First-principles data

Q: What does PBE give for ZrTi5N6 [C2/m]?
A: The unit cell dimension a is 15.83 Å, the cell parameter along the b axis is 3.051 Å, the c-axis lattice parameter is 5.284 Å, the mass density is 5.720 g cm⁻³, the average nearest-neighbor distance ⟨d_NN⟩ is 2.122 Å and the β angle of the conventional unit cell is 109.4 °.

Task: estimate the PET-OMat-S (machine-learned potential) result for TaNbRu₆ [P4/mmm] (-1.5% equibiaxial strain in (100)).
Answer: mean atomic volume 14.6 Å³ per atom